DFT results

Au3Ag (Fmmm) by r2SCAN meta-GGA → unit-cell edge length a 5.823 Å, cell parameter along the b axis 5.824 Å, c 8.233 Å, mass per unit volume 16.62 g/cm3, average nearest-neighbor distance ⟨dNN⟩ 2.911 Å, mean Ag–neighbor distance (12 nearest neighbors) 2.911 Å
ScInGa2N4 (R-3m), +1.2% biaxial strain in the (0001) plane by DFT (PBEsol) → unit-cell edge length a 3.158 Å, c 30.06 Å, mass per unit volume 6.816 g/cm3, average nearest-neighbor distance ⟨dNN⟩ 2.189 Å, shortest center-to-vertex distance in the Sc coordination polyhedron 2.216 Å, longest Sc–X distance (X = first-shell neighbor) 2.216 Å
ZrPdAg (I4mm) by r2SCAN meta-GGA → unit-cell edge length a 3.507 Å, c 8.763 Å, mass per unit volume 9.413 g/cm3, average nearest-neighbor distance ⟨dNN⟩ 2.830 Å, mean Ag–neighbor distance (10 nearest neighbors) 2.898 Å
Sc4In3N7 (R3m), under uniaxial strain of -3% in the [0001] direction by r2SCAN meta-GGA → unit-cell edge length a 3.260 Å, c 53.35 Å, mass per unit volume 6.312 g/cm3, average nearest-neighbor distance ⟨dNN⟩ 2.259 Å, shortest center-to-vertex distance in the Sc coordination polyhedron 2.235 Å, longest Sc–X distance (X = first-shell neighbor) 2.264 Å